DFT results

- Al2(SeO3)3 [P63/m]: DFT-r2SCAN DOS effective mass m$_d$* of the conduction band 4.2 m_0, N$_c$ at 300 K 2.1e+20 cm^-3, gap to the next-higher conduction band 0.00 eV, m$_h$* 10 m_0, m$_h$* (DOS) 21 m_0, N$_V$ (300 K) 2.4e+21 cm^-3
- monoclinic Sn$_4$Sr$_5$ [C2/m]: DFT-r2SCAN percentage of solar radiation absorbed by an opaque slab 57 %, daylight transmission at 10 nm thickness 27 %, hyperbolic bandwidth 0.00 eV, average imaginary part of the interband relative permittivity (800–2500 nm) 9.0
- monoclinic IrCuPbO$_5$ [C2/m]: r²SCAN+U cell volume per atom 12 Å3/atom
- tetragonal Rh$_6$Sr$_2$P$_5$ [I4/mmm]: DFT-r2SCAN absorptive part of the interband relative permittivity at 3 eV 9.7, absorptive part of the interband relative permittivity at 5 eV 7.8